ordered Hg₀.₂₅Cd₀.₇₅Te [P-43m, No. 215] by r²SCAN with spin-orbit coupling => split-off energy Δ_0 at the VBM in r²SCAN 0.814 eV, spin splitting at the top of the valence band with the r2SCAN meta-GGA 0.000 meV, r²SCAN spin-splitting energy ΔE at the CBM 0.000 meV, linear spin-splitting coefficient at the conduction band minimum (r2SCAN) 0.00 eV Å, Rashba contribution to the spin texture at the conduction band edge (r2SCAN) 0.00 %
Cd2AuAlS4 [Fmm2] by a fit to the RPA's screening (on r²SCAN's bands) => inverse screening radius 1.24 Å⁻¹